Simulation summary

interface between CoSi and Ga2AsP(001)
functional: r²SCAN
interface energy E_int: 1.84 J m⁻²

Mo3Si on 3C-SiC(001)
functional: r²SCAN
interface energy E_int: 2.53 J m⁻²

interface between HfPt3 and AlGaN2(0001)
functional: r²SCAN
interface energy E_int: 1.79 J m⁻²

Ru on β-Ga2O3(100)
functional: r²SCAN
interface energy E_int: 3.18 J m⁻²

interface between Mo and BAs(110)
functional: r²SCAN
interface energy E_int: 1.84 J m⁻²

interface between Pt2Si and In2AsP(110)
functional: r²SCAN
interface energy E_int: 0.76 J m⁻²

interface between VIr and InP(001)
functional: r²SCAN
interface energy E_int: 0.96 J m⁻²

interface between Pt3Zn and diamond(001)
functional: r²SCAN
interface energy E_int: 4.41 J m⁻²

interface between ZrRu and AlAs(001)
functional: r²SCAN
interface energy E_int: 1.02 J m⁻²

interface between YAu and c-BN(110)
functional: r²SCAN
interface energy E_int: 2.52 J m⁻²

interface between K and Ga2AsP(110)
functional: r²SCAN
interface energy E_int: -0.11 J m⁻²

interface between VAu2 and AlGaN2(0001)
functional: r²SCAN
interface energy E_int: 1.01 J m⁻²

interface between NbIr and Ge(110)
functional: r²SCAN
interface energy E_int: 0.89 J m⁻²

interface between W5Si3 and Si(111), with Zr segregation
functional: r²SCAN
interface energy E_int: 0.86 J m⁻²

interface between TaPt2 and AlGaSb2(001)
functional: r²SCAN
interface energy E_int: 0.37 J m⁻²

interface between LaPd3 and CdSe(0001)
functional: r²SCAN
interface energy E_int: -0.16 J m⁻²